According to GGA-PBEsol, the (110) surface of Sc5PdNi4 (space group P4/mmm, #123) (6.7 Å film) has a workfunction of 3.69 eV.
According to r²SCAN, the (110) surface of Ti2MoCu (space group P4/mmm, #123) (6.7 Å film) has a workfunction of 4.41 eV.
According to r2SCAN+rVV10+SOC, the (110) surface of SrLa4Se5 (space group I4/mmm, #139) (12.1 Å film) has a workfunction of 2.35 eV.
At the r²SCAN level, the (100) surface of Fe10Si (space group C2/m) (9.9 Å film) shows a workfunction of 3.92 eV.
According to HISS, a (010) surface slab of VHf3NbC5 (about 9 Å thick (on the ordered crystal's own axes), with W for the outermost Nb) has a workfunction of 3.68 eV.
According to r²SCAN, the (110) surface of La3InGe (space group Fmmm) (11.6 Å film) has a workfunction of 3.00 eV.
At the r²SCAN level, the (001) surface of Sc2TaNbGe2 (space group P-4m2, #115) (7.4 Å film) shows a workfunction of 2.45 eV.
According to HSEsol, a (11-20) surface slab of La2PtPd (about 8 Å thick ({110} on the underlying cubic axes)) (remark: doubtful: this k-mesh is coarse for a metal) has a workfunction of 3.28 eV.
According to MS1, the (100) surface of LaNi2Si2 (space group P4/nmm, #129) (8.1 Å film) has a workfunction of 3.72 eV.
At the r²SCAN level, the (001) surface of MgHf5Ir6 (space group Immm) (13.0 Å film) shows a workfunction of 4.53 eV.
According to r2SCAN+rVV10, the (001) surface of WPt2Ni2 (space group C2/m) (8.6 Å film) has a workfunction of 4.99 eV.
At the HSE level, the (101) surface of VPd5Cu4 (space group P4/mmm, #123) (11.8 Å film) (remark: doubtful) shows a workfunction of 4.42 eV.
At the r²SCAN level, the (100) surface of Pd3Ni7 (space group C2/m, #12) (6.4 Å film) shows a workfunction of 4.44 eV.
According to r²SCAN, the (001) surface of Zr2O (space group P42/mnm, #136) (9.8 Å film) has a workfunction of 3.30 eV.
At the MS-PBEl level, the (001) surface of HfTi2Sb (space group Cmcm, #63) (5.9 Å film) shows a workfunction of 3.77 eV.
According to r2SCAN+SOC, the (11-20) surface of Ta2NbCN2 (space group P3m1) (4.4 Å film) has a workfunction of 4.20 eV.